r2SCAN run on zinc-blende SiGe [F-43m] finished: calculated E_gap = 0.77 eV [expt.: Si0.5Ge0.5 (alloy, amorphous): optical gap 1.45 eV (film, hydrogenated a-Si,Ge:H, about 50 at.% Ge, glow discharge, Tauc plot)]